{"compound": "Pd4Se", "space_group": "P-421c", "system": "+3.6% uniaxial strain along [001]", "method": "r2SCAN", "mean transverse strain [%]": -1.433}
{"compound": "Nb2P4WZr", "space_group": "#25", "method": "r2SCAN", "resistivity at 300 K [μΩ cm]": 56}
{"compound": "Pb4STe3", "space_group": "#12", "system": "uniaxial strain ∥ [010]: +1.5%", "method": "GFN1-xTB (tight binding)", "energy relative to the unstrained cell [meV/atom]": 1.095, "uniaxial stress, positive in tension [GPa]": 0.837}
{"compound": "SrMn2P2", "space_group": "P-3m1", "method": "MS0", "remark": "doubtful", "volume [Å³ per atom]": 19}
{"compound": "MoNbTaW", "space_group": "#47", "method": "PBEsol", "bulk modulus [GPa]": 248}
{"compound": "Pd3Al2", "space_group": "I4/mmm", "method": "PET-OMat-S (machine-learned potential)", "formation energy [eV per atom]": -0.8}
{"compound": "GeMgN2", "space_group": "#122", "method": "PBEsol", "bulk modulus [GPa]": 155}
{"compound": "AlAuTi", "space_group": "#189", "method": "optB86b-vdW", "density of states within about 0.2 eV of the Fermi level [states/eV per atom]": 0.983}
{"compound": "AlInPSb", "space_group": "#115", "method": "r2SCAN", "remark": "without LO-TO splitting", "highest zone-center phonon frequency [cm⁻¹]": 380}
{"compound": "Br4K2NaRb", "space_group": "#10", "system": "biaxial ε∥ = +3%, (001) plane", "method": "rev-vdW-DF2", "volume [Å³ per atom]": 36}
{"compound": "AlZnZr2", "space_group": "#139", "method": "r2SCAN", "resistivity times mean free path, ρλ (along c) [10⁻¹⁶ Ω m²]": 27.98}
{"compound": "La2LuO6Y", "space_group": "#187", "method": "r2SCAN+D3(BJ)", "volume [Å³ per atom]": 20}
{"compound": "KRb2Sc3Te6", "space_group": "#8", "method": "r2SCAN", "static dielectric constant": 14}
{"compound": "As2In4NSb", "space_group": "#82", "method": "HSEsol+SOC", "volume [Å³ per atom]": 25}
{"compound": "GeRu", "space_group": "#166", "system": "in the PtGe lattice", "method": "r2SCAN", "density of states within about 0.2 eV of the Fermi level [states/eV per atom]": 1.260, "mean Fermi velocity [10⁵ m/s]": 2.888, "Drude plasma energy (mean over directions) [eV]": 4.976, "Drude plasma energy (in the basal plane) [eV]": 5.153, "Drude plasma energy (along c) [eV]": 4.599, "resistivity times mean free path, ρλ (mean over directions) [10⁻¹⁶ Ω m²]": 7.725}
{"compound": "In4Mn", "space_group": "#229", "method": "TPSS", "net magnetic moment [μB per atom]": 0.0}
{"compound": "AsAuBa2", "space_group": "#166", "method": "WC", "formation energy [eV per atom]": -0.9}
{"compound": "AuFRaSe", "space_group": "#129", "system": "biaxial ε∥ = -1.5%, (110) plane", "method": "PET-MAD-S 1.6 (machine-learned potential)", "remark": "without LO-TO splitting", "highest zone-center phonon frequency [cm⁻¹]": 231}
{"compound": "rhombohedral LaFeO3", "space_group": "R-3c", "system": "-1.2% biaxial strain in the (0001) plane", "method": "HSE06", "net magnetic moment [μB per atom]": 1.0, "expt.": "unstrained LaFeO3 (orthorhombic perovskite, Pnma): saturation moment per atom 0.0088 μB (single crystal, in a saturating field, weak ferromagnetic moment of canted antiferromagnet)"}
{"compound": "HgSSeTe2Zn3", "space_group": "#8", "method": "r2SCAN", "mean distance from Hg to its 4 nearest neighbours [Å]": 2.724, "mean distance from Zn to its 4 nearest neighbours [Å]": 2.532}
{"compound": "Br2CY2", "space_group": "#166", "method": "rVV10", "volume [Å³ per atom]": 24}
{"compound": "Cd2HfO4", "space_group": "#12", "system": "biaxial ε∥ = +1.5%, (001) plane", "method": "r2SCAN+rVV10", "energy relative to the unstrained cell [meV/atom]": 2.765, "mean in-plane stress, positive in tension [GPa]": 2.173}
{"compound": "Cs2H4KRb", "space_group": "#123", "method": "PBEsol", "volume [Å³ per atom]": 28}
{"compound": "Al3Ti2W", "space_group": "#166", "method": "HSE06", "lowest optical phonon at the zone centre (negative if imaginary) [cm⁻¹]": 96.29}
{"compound": "CaCuZn", "space_group": "#129", "method": "r2SCAN", "formation energy [eV per atom]": -0.2}
{"compound": "HgS4Zn3", "space_group": "#156", "method": "PBEsol+U", "volume [Å³ per atom]": 20}
{"compound": "Mo2WB6", "space_group": "R-3m", "method": "PET-OMat-S (machine-learned potential)", "formation energy [eV per atom]": -0.2}
{"compound": "CaPb4S2Se3", "space_group": "#8", "method": "PET-OMat-S (machine-learned potential)", "formation energy [eV per atom]": -0.8}
{"compound": "AlCuSe4Sn", "space_group": "#82", "system": "biaxial ε∥ = +2%, (001) plane", "method": "PBEsol", "volume [Å³ per atom]": 25}
{"compound": "Cd3HgS2Se2", "space_group": "#156", "method": "PBEsol", "formation energy [eV per atom]": -0.5}
{"compound": "Ti2WAl", "space_group": "P4/mmm", "method": "r2SCAN+rVV10", "density of states within about 0.2 eV of the Fermi level [states/eV per atom]": 0.549, "mean Fermi velocity [10⁵ m/s]": 4.214}
{"compound": "AlAs2In2N", "space_group": "#156", "method": "PBEsol", "elastic Debye temperature [K]": 282.4}